Computed values

Task: estimate the r2SCAN+U with independent particles and HSE06's gap, at 589 nm result for Mo₂MnO₄ [R-3m] (gap: HSE06, wavelength: 589, thickness: 500).
Answer: refractive index at 589 nm, if that lies below the direct gap 2.34 and birefringence at 589 nm, if that lies below the direct gap 0.060

Q: What does r2SCAN with independent particles and G0W0's gap, at 589 nm give for BaAlH5 [Pna21] (gap: G0W0, wavelength: 589, thickness: 500)?
A: The refractive index at 589 nm, if that lies below the direct gap is 1.98 and the birefringence at 589 nm, if that lies below the direct gap is 0.009.

Task: estimate the r2SCAN+rVV10 with independent particles and HSE06's gap, at 589 nm result for Al₄BiSe₅ [Pmm2] (gap: HSE06, wavelength: 589, thickness: 500).
Answer: refractive index at 589 nm, if that lies below the direct gap 2.91 and birefringence at 589 nm, if that lies below the direct gap 0.344

Q: What does PBE with independent particles and HSE06's gap, at 589 nm give for In₂HoSmO₆ [Amm2] (gap: HSE06, wavelength: 589, thickness: 500) (remark: 4f levels left out)?
A: The refractive index at 589 nm, if that lies below the direct gap is 2.12 and the birefringence at 589 nm, if that lies below the direct gap is 0.090.

Q: What does r2SCAN with independent particles and G0W0's gap, at 589 nm give for LiSrP [P63/mmc] (gap: G0W0, wavelength: 589, thickness: 500)?
A: The refractive index at 589 nm, if that lies below the direct gap is 2.79 and the birefringence at 589 nm, if that lies below the direct gap is 0.314.

Q: What does r2SCAN with independent particles and HSE06's gap, at 589 nm give for VTaCu₆S₈ [F-43m] (gap: HSE06, wavelength: 589, thickness: 500)?
A: The refractive index at 589 nm, if that lies below the direct gap is 2.82 and the birefringence at 589 nm, if that lies below the direct gap is 0.000.

Task: estimate the r2SCAN with independent particles and HSE06's gap, at 589 nm result for M-type TaLuO₄ (gap: HSE06, wavelength: 589, thickness: 500).
Answer: refractive index at 589 nm, if that lies below the direct gap 2.10 and birefringence at 589 nm, if that lies below the direct gap 0.104

Q: What does r2SCAN with independent particles and HSE06's gap, at 589 nm give for Mo₂TlCs₃O₈ [P-3m1] (gap: HSE06, wavelength: 589, thickness: 500)?
A: The refractive index at 589 nm, if that lies below the direct gap is 1.86 and the birefringence at 589 nm, if that lies below the direct gap is 0.025.